Simulation summary

Crystal, Space group, System, Method, Remark, Result
α-Al2O3, -, "Ca_Al–Cu_i center, charge +1, spin 1/2, about C1 symmetry, nucleus: Cu with 6 O at 1.86 to 2.03 Å and 2 Al at 2.23 to 2.27 Å, part of the defect and with the most spin", HSE06 hybrid DFT, "transition-metal guests' couplings missed their lab check; much of the isotropic part may be the PAW potential's error; the orbital term is left out, and may be large", ⁶³Cu isotropic hyperfine constant -200 MHz
hexagonal La2O3, "P-3m1, #164", "Cu_La, charge +1, spin 1/2, about C1 symmetry, nucleus: Cu with 4 O at 1.84 to 1.88 Å and 2 La at 3.21 Å, part of the defect, 3.65 Å from the atom with the most spin", HSE06 hybrid DFT, "transition-metal guests' couplings missed their lab check; a lower, rearranged state exists", ⁶³Cu isotropic hyperfine constant -1.06 MHz; ⁶³Cu anisotropic hyperfine constant b (A∥ = a + 2b) 0.97 MHz